Simulation summary

| Crystal | Symmetry | System | Method | Remark | ¹⁷⁷Hf isotropic hyperfine parameter a_iso [MHz] | Dipolar ¹⁷⁷Hf hyperfine coupling constant T (A∥ = a_iso + 2T) [MHz] |
|---|---|---|---|---|---|---|
| o-hafnium(IV) oxide | Pca2₁, no. 29 | Hᵢ–La_{Hf} pair, charge +1, spin 1/2, about C1 symmetry, nucleus: Hf with 7 O at 2.02 to 2.24 Å, 2.11 Å from the atom with the most spin | HSE | a lower, rearranged state exists; the electron may be partly the host's own; the isotropic part lacks core polarization | -25.4 | -0.94 |